Computed values

crystal, system, functional, remark, ¹⁷O C_Q [MHz]
amorphous InGaZnO4 (cooled at 3 K/ps), "O atom (bonded to 3 In at 2.07 to 2.18 Å), defect-free, quenched sample 2", r²SCAN with semicore states, such values missed their lab check; a learned potential made the glass, 5.25